First-principles data

With r2SCAN+rVV10, we obtain for a gain peak (mostly the antisymmetric deformation of CH3 bonded to N; the lower in wavenumber of 2 such) in the infrared difference spectrum (after less before, reacting groups only, field normal to the surface, 20 cm-1 line width) of the step SiMe3(NMe2) → SiMe3* + NMe2* on bare α-quartz SiO2(0001), closed by siloxane bridges (1.4 nm² cell) (remark: such values missed their lab check in r2SCAN+rVV10; the product may have lower forms) a harmonic wavenumber of 1495 cm-1.